DFT results

S2SeTeZn4 (space group I-4, No. 82) / WC / formation energy from the elements -0.7 eV per atom
Al2CrGa2Ti4W (space group Pm, No. 6), m/n superlattice, m = 4, n = 4 / LDA (remark: doubtful: it includes the strain energy of another functional's geometry) / formation energy from the elements -0.2 eV per atom
RbCuC2 (space group P42/mmc) / LDA / formation energy from the elements 0.4 eV per atom
Ba2Ir3Pt (space group R-3m, No. 166) / SevenNet-0 (machine-learned potential) / formation energy from the elements -0.3 eV per atom
RuSb (space group Pnma, No. 62) / PBEsol / formation energy from the elements -0.1 eV per atom
Ir2Rh2TaTiZn2 (space group P-4m2, No. 115), m/n superlattice, m = 1, n = 1 / PET-OMat-S (machine-learned potential) / formation energy from the elements -0.6 eV per atom
Cr8Hf2NbTa (space group P-4m2, No. 115), m/n superlattice, m = 1, n = 1 / HSE06 / formation energy from the elements 0.6 eV per atom
O2Sc4TiZr (space group P-3m1, No. 164), m/n superlattice, m = 2, n = 2 / r²SCAN / formation energy from the elements -1.6 eV per atom
As4MoNb (space group P2/c, No. 13), m/n superlattice, m = 2, n = 2 / r²SCAN / formation energy from the elements -0.4 eV per atom
CaCo2GeSi (space group I4mm, No. 107) / HSE06 (remark: doubtful: it includes the strain energy of another functional's geometry) / formation energy from the elements -0.3 eV per atom
LaYMgAl (space group P4mm) / PBEsol / formation energy from the elements -0.2 eV per atom
Ca2CdSe4Zn (space group Pmm2, No. 25) / SOGGA / formation energy from the elements -1.0 eV per atom
FeMnP4W2 (space group P-6m2, No. 187), m/n superlattice, m = 2, n = 2 / WC (remark: doubtful: it includes the strain energy of another functional's geometry) / formation energy from the elements -0.5 eV per atom
Al3Ga3N3P2As (space group Pm), 1 + 1 superlattice / MS-PBEl (remark: doubtful: it includes the strain energy of another functional's geometry) / formation energy from the elements -0.5 eV per atom
Al3Pt3Ti2 (space group R-3m, No. 166), m/n superlattice, m = 2, n = 2 / HSE06 / formation energy from the elements -0.8 eV per atom
Fe2GaNi inverse Heusler alloy / RPA@PBEsol (remark: doubtful: it includes the strain energy of another functional's geometry) / formation energy from the elements -0.2 eV per atom